When the reaction [C2H2N3]* + Mo(CO)6 → [C2H2N3]Mo(CO)5* + CO at a full inhibitor layer of 1,2,4-triazole (bound by triazole + OH* → C2H2N3* + H2O; 3.4 per nm²) on amorphous SiO₂ surface with an OH density of 4.1 nm⁻² (1.45 nm² cell) is calculated with r2SCAN+rVV10 (remark: not checked against measurements; an unconfirmed saddle; one patch of a glass that a learned potential made; the slab has a lower form), the apparent barrier (transition state vs. separated reactants) is 0.80 eV and the activation barrier from the adsorbed state is 1.41 eV.